Simulation summary

Task: estimate the rev-vdW-DF2 result for hexagonal SbSeCl in P63mc, hexagonal.
Answer: formation energy -0.59 eV per atom

Q: What does HSE06 hybrid DFT give for tetragonal Mg2Y2ZnAu3 in I4mm, tetragonal?
A: The formation energy is -0.62 eV per atom.

Q: What does DFT (PBEsol) give for rhombohedral La2FeCoO6 in R-3, rhombohedral?
A: The formation energy is -2.42 eV per atom.

Task: estimate the r2SCAN meta-GGA result for rhombohedral HgIn4P4Se in R3m, rhombohedral.
Answer: formation energy -0.36 eV per atom

Task: estimate the DFT-LDA result for Hg4Se3Te in Amm2.
Answer: formation energy -0.17 eV per atom

Task: estimate the DFT (PBEsol) result for AuGaSe2 in P42/m.
Answer: formation energy -0.31 eV per atom

Task: estimate the PET-OMAD-S (machine-learned potential) result for orthorhombic InBPAs in Pmm2, orthorhombic.
Answer: formation energy 0.10 eV per atom

Task: estimate the DFT (PBEsol) result for BaPtZnGe2 in I-4m2.
Answer: formation energy -0.57 eV per atom

Q: What does rVV10 give for Ti2Bi5O12 in C2/m (remark: doubtful: it includes the strain energy of another functional's geometry)?
A: The formation energy is -1.95 eV per atom.

Task: estimate the r2SCAN meta-GGA result for orthorhombic Ge2Sn4SiC in Amm2, orthorhombic.
Answer: formation energy 0.41 eV per atom

Q: What does r2SCAN meta-GGA give for orthorhombic ordered Zr0.5Ti0.5C in Pmmn, orthorhombic?
A: The formation energy is -0.98 eV per atom.

Task: estimate the PET-OMat-S (machine-learned potential) result for monoclinic BaN2 in C2/c, monoclinic.
Answer: formation energy -0.57 eV per atom
Measurements on it find a formation enthalpy of -41 kcal/mol (298 K).

Task: estimate the r2SCAN meta-GGA result for Ca2Mg2Se3S in Amm2.
Answer: formation energy -1.85 eV per atom

Q: What does AM05 give for rhombohedral Nb2WB6 in R-3m, rhombohedral?
A: The formation energy is -0.60 eV per atom.

Q: What does PET-OMat-S (machine-learned potential) give for trigonal ZrTi2Pt3Si3 in P3m1, trigonal?
A: The formation energy is -0.97 eV per atom.

Q: What does rVV10 give for monoclinic HPbSI in C2/m, monoclinic?
A: The formation energy is -0.62 eV per atom.